(100) InBaSb surface (Pnma, orthorhombic), 8.2-Å-thick slab; DFT (r2SCAN); work function φ 3.40 eV
Cd3SnSe4 (I-42m), (100) surface, 9.4 Å film; DFT-PBEsol; work function φ 5.05 eV
(11-20) Ga2Fe3 surface (R-3m, rhombohedral), 8.1-Å-thick slab; hybrid DFT (HSE06) (remark: doubtful: the cells may be in different spin or electronic states, so their differences needn't come from the stated change); work function φ 4.64 eV
TiWNi2Si2 (P21/m), (010) surface, 5.4 Å film; DFT-PBEsol; work function φ 4.83 eV
(10-10) Al3CuY3Ge2 surface (P-62m, hexagonal), 6.0-Å-thick slab; DFT (LDA); work function φ 3.36 eV
(11-20) Ni3PdCo surface (R3m, rhombohedral), 6.3-Å-thick slab; DFT-PBEsol; work function φ 4.63 eV
(010) Au2Ca2Ba surface (Cmc21, orthorhombic), 14.6-Å-thick slab; hybrid DFT (HSE06); work function φ 2.69 eV
Ti2Pd2Ag (P4/mbm), (100) surface, 7.4 Å film; DFT-PBEsol; work function φ 4.02 eV
(101) Mo4VSi3 surface (I4/mcm, tetragonal), 10.7-Å-thick slab; DFT-PBEsol; work function φ 4.44 eV
(11-20) Cu2NiCo4 surface (R3m, rhombohedral), 4.9-Å-thick slab; DFT-PBEsol; work function φ 4.54 eV
(10-11) Ru7Ta6 surface (R-3m, rhombohedral), 8.7-Å-thick slab; DFT-PBEsol; work function φ 4.23 eV
Sc2In3 (P4/m), (100) surface, 10.6 Å film; r2SCAN+SOC; work function φ 3.85 eV